Simulation summary

(010)-oriented monoclinic wolframite-type copper(II) tungstate surface, 11.0 Å thick film by DFT-r2SCAN (remark: not the ground state; doubtful: two programs disagree under PBEsol) => net spin moment 0.17 μ_B/atom